HSE06 hybrid DFT gives F on O's site in amorphous In-Ga-Zn oxide (In:Ga:Zn = 5:1:6) (at an O site originally bonded to Zn at 1.90 Å, Zn at 1.93 Å, In at 2.09 Å) (remark: a learned potential made the glass; not checked against measurements; one site in one model; includes a lasting rearrangement of the glass) a reaction energy Er for occupying the vacant O site from ½F2 (charge state going from 0 to +1, electron chemical potential at the CBM, negative if downhill) of -4.62 eV and a reaction energy Er for occupying the vacant O site from ½F2 (charge state going from +2 to +1, electron chemical potential at the CBM, negative if downhill) of -4.29 eV.
HISS predicts that chlorine substituting for oxygen in amorphous indium gallium oxide with In:Ga = 1:5 (O site originally coordinated by two Ga at 1.87 and 1.89 Å and one In at 2.13 Å) (remark: a learned potential made the glass; not checked against measurements; one site in one model; includes a lasting rearrangement of the glass) has a reaction energy Er for occupying the vacant O site from ½Cl2 (charge state going from 0 to +1, electron chemical potential at the CBM, negative if downhill) of -1.62 eV.